First-principles data

Compound	Case	Method	Remark	Binding energy (positive if bound) relative to interstitial F 7.2 Å into the 4H-SiC (Fermi level at the VBM of 4H-SiC) [eV]
regular C-C bond with added F near the interface of SiO2 on the polar faces of 4H-SiC (model 4)	1.1 Å into the 4H-SiC from interface 1, the Si face, (0001), of 4H-SiC against SiO2	HSE06	one site in one model; the defect moves or rebonds away from this site; the passivant doesn't stay bonded at the defect; not checked against measurements	3.07